Calculated properties

Compound & Space group & Method & Result \\
\hline
Zr$_2$TiNi$_2$Pd$_2$As$_4$ & #6 & r²SCAN & Ni–As nearest-neighbor distance 2.34 angstrom; Pd–As nearest-neighbor distance 2.49 angstrom; Zr–As nearest-neighbor distance 2.60 angstrom; Ti–As nearest-neighbor distance 2.65 angstrom \\
PbBiVO$_5$ & #12 & r²SCAN & V–O nearest-neighbor distance 1.70 angstrom; Bi–O nearest-neighbor distance 2.18 angstrom; Pb–O nearest-neighbor distance 2.44 angstrom \\